Computed values

## monoclinic SrY<sub>2</sub>S<sub>4</sub> (P2/m, #10)
hybrid DFT (HSE06) results
θ<sub>D</sub> from the mean sound velocity: 336.9 K